First-principles data

CoGa6Ni2 (P-3m1, No. 164), neutral point defect V_Ni, 36-atom supercell by DFT-r2SCAN -> density of electronic states g(E) within roughly 0.4 eV on either side of the Fermi level 0.487 states/eV per atom